Computed values

PBEsol predicts that a RhPt8Al2(001) slab (C2/m) (17.7 Å thick layer) has a DOS near EF (about ±0.2 eV) of 0.888 states/eV per atom. HSE06 gives a La4PdAg3(110) slab (P4/mmm) (7.9 Å thick layer) a DOS near EF (about ±0.2 eV) of 0.764 states/eV per atom. r2SCAN+D3(BJ)-ATM gives Sr3In4Al2 (C2/m) a DOS near EF (about ±0.2 eV) of 0.370 states/eV per atom. HSE06 predicts that Ti4WCo3 (P4/mmm) has a DOS near EF (about ±0.2 eV) of 0.633 states/eV per atom. PBEsol predicts that a Sr2CaAu2(101) slab (P4/mbm) (11.8 Å thick layer) has a DOS near EF (about ±0.2 eV) of 0.653 states/eV per atom. TASK gives a RhPtNi2(100) slab (I-4m2) (5.5 Å thick layer) a DOS near EF (about ±0.2 eV) of 1.211 states/eV per atom, a spin polarisation in the vicinity of the Fermi level of -61.11 % and a maximum local spin moment of 1.122 μ_B. HISS gives a HfAuZn4(11-20) slab (P6/mmm) (4.3 Å thick layer) a DOS near EF (about ±0.2 eV) of 0.434 states/eV per atom. r2SCAN+rVV10 gives a CrRu3(11-20) slab (P-6m2) (4.0 Å thick layer) (remark: doubtful) a DOS near EF (about ±0.2 eV) of 1.202 states/eV per atom. HSE06 gives a Hf2Zn(100) slab (I4/mmm) (9.6 Å thick layer) a DOS near EF (about ±0.2 eV) of 0.520 states/eV per atom. LDA gives a WNi3(0001) slab (P63/mmc) (4.2 Å thick layer) a DOS near EF (about ±0.2 eV) of 0.839 states/eV per atom. PBEsol gives a Sc3PdO(100) slab (I4/mcm) (12.1 Å thick layer) a DOS near EF (about ±0.2 eV) of 0.892 states/eV per atom. SOGGA predicts that a Mg5Zn4Al4(101) slab (I4/m) (11.3 Å thick layer) has a DOS near EF (about ±0.2 eV) of 0.356 states/eV per atom. optB88-vdW predicts that Pd3Au4 (Immm) has a DOS near EF (about ±0.2 eV) of 0.532 states/eV per atom. r2SCAN predicts that a BaMn2Bi2(101) slab (I4/mmm) (4.3 Å thick layer) (remark: not the ground state) has a DOS near EF (about ±0.2 eV) of 0.627 states/eV per atom, a spin polarisation in the vicinity of the Fermi level of -74.80 % and a maximum local spin moment of 4.559 μ_B. HSE06 predicts that a Co2Pt3(110) slab (I4/mmm) (5.7 Å thick layer) has a DOS near EF (about ±0.2 eV) of 0.363 states/eV per atom, a spin polarisation in the vicinity of the Fermi level of -39.91 % and a maximum local spin moment of 2.538 μ_B. PBEsol predicts that ThPd2Ge2 (I4/mmm) has a DOS near EF (about ±0.2 eV) of 0.452 states/eV per atom. BEEF-vdW gives the (001) surface of CrB4 (Pnnm) (8.5 Å film) a DOS near EF (about ±0.2 eV) of 0.269 states/eV per atom, a spin polarisation in the vicinity of the Fermi level of -3.76 % and a maximum local spin moment of 0.892 μ_B. N12 predicts that Ru4FeGa5 (P4/mmm) has a DOS near EF (about ±0.2 eV) of 0.922 states/eV per atom, a spin polarisation in the vicinity of the Fermi level of -18.88 % and a maximum local spin moment of 0.999 μ_B. HSE06 gives MgSc2Ir (P4/mmm) a DOS near EF (about ±0.2 eV) of 0.405 states/eV per atom. LDA predicts that BaPdAlSi2 (I-4m2) has a DOS near EF (about ±0.2 eV) of 0.277 states/eV per atom. HISS+SOC predicts that La3Zn2Al (P4/mmm) has a DOS near EF (about ±0.2 eV) of 0.845 states/eV per atom. HISS gives an Y4SnC2Bi(11-20) slab (P-6m2) (5.4 Å thick layer) a DOS near EF (about ±0.2 eV) of 0.420 states/eV per atom. BLYP gives an Ir3Rh(100) slab (I4/mmm) (3.8 Å thick layer) a DOS near EF (about ±0.2 eV) of 1.988 states/eV per atom. vdW-DF3-opt1 predicts that a Pd5Al6(110) slab (C2/m) (11.0 Å thick layer) has a DOS near EF (about ±0.2 eV) of 0.458 states/eV per atom. HSE06 predicts that an Y5PtTe4(110) slab (I4/mmm) (11.9 Å thick layer) has a DOS near EF (about ±0.2 eV) of 0.423 states/eV per atom. r2SCAN gives Y2ScCu3 (P4/mmm) a DOS near EF (about ±0.2 eV) of 0.588 states/eV per atom. HSE06 predicts that the (10-11) surface of PtAg (R-3m) (9.6 Å film) has a DOS near EF (about ±0.2 eV) of 0.507 states/eV per atom. rev-vdW-DF2 gives HfTiAsP (P-3m1) a DOS near EF (about ±0.2 eV) of 0.290 states/eV per atom. r2SCAN+SOC predicts that a Ti3Ru2Cu(101) slab (P4/mmm) (8.7 Å thick layer) has a DOS near EF (about ±0.2 eV) of 0.893 states/eV per atom. MVS gives a TaRh2(010) slab (Cmmm) (6.0 Å thick layer) a DOS near EF (about ±0.2 eV) of 0.502 states/eV per atom. r2SCAN gives Y5NiAu4 (P4/mmm) a DOS near EF (about ±0.2 eV) of 0.596 states/eV per atom. PBEsol gives the (11-20) surface of ScMoO2 (R-3m) (7.6 Å film) a DOS near EF (about ±0.2 eV) of 0.435 states/eV per atom.